Calculated properties

Q: What does DFT-HSE06 give for a gold-on-hafnium substitution (Au_Hf) in monoclinic hafnium dioxide (relaxed off-site Au, interstitial–vacancy-like configuration, defect charge -3)?
A: The distance from Au to O (the 7th nearest O among the neighbors of Au and of its starting site) is 3.49 Å and the stretching force constant between Au and O (the 7th nearest O among the neighbors of Au and of its starting site) is -0.2 eV/Å².

Q: What does r²SCAN ΔSCF on HSE06 geometries give for an In atom (bonded to 5 O at 2.17 to 2.27 Å and 1 N at 2.20 Å; bonded to the added N; 2.1 Å into the amorphous In2O3 from the interface) at an O vacancy with added N (charge -1; at the interface) in a stack of non-crystalline HfO2 layer over a non-crystalline In2O3 underlayer (remark: atoms' shifts narrowly missed their lab check; one small model of the interface)?
A: The core-level In 3d binding-energy shift (relative to the mean line inside the amorphous In2O3 without the defect) is -0.95 eV.